The reaction O-[C3H9Si]* + WF6 → O-WF5* + [C3H9Si]F at a full inhibitor layer of (dimethylamino)trimethylsilane (bound by SiMe3(NMe2) + H* → SiC3H9* + C2H7N; 2.8 per nm²) on amorphous SiO<sub>2</sub> surface bearing 4.1 OH groups per nm² (lateral cell area 1.45 nm², under 10 Pa of gas) was studied in transition-state theory on r2SCAN+rVV10 (remark: not checked against measurements; one patch of a glass that a learned potential made; the slab has a lower form; with estimated vibrations), where its E<sub>a</sub>(from adsorbed state, 400 °C) in the Arrhenius rate law equals 1.43 eV, its log10 A (s⁻¹), reaction from the adsorbed state, 400 °C equals 10.6, its log10 of the surface reaction rate constant relative to the adsorbed state, k in s⁻¹, T = 400 °C equals -0.1, its log10 of the reverse rate constant in s⁻¹ at 400 °C equals 1.3 and its log10 of the probability of reaction per gas-surface collision at 400 °C equals -14.1.